DFT results

Crystal  System  Method  Result
Co on the Ni site at the Σ11 (113)[1-10] symmetric tilt grain boundary in fluorite NiSi2  energetically preferred site, 0.72 nm² of boundary area per solute atom  DFT-r2SCAN  r_min(Co–Si) measured from the solute 2.30 Å; Bader charge of the Co solute -0.99 e; atomic volume of the Co solute (Voronoi) 10.7 Å^3
Co_Ni substitutional defect at the (111) twin boundary in MnP-type NiSi  energetically preferred site, 1.14 nm² of boundary area per solute atom  DFT-r2SCAN  r_min(Co–Si) measured from the solute 2.24 Å; r_min(Co–Ni) measured from the solute 2.60 Å; Hirshfeld-projected local moment on the Co impurity atom 0.00 μ_B; atomic volume of the Co solute (Voronoi) 11.0 Å^3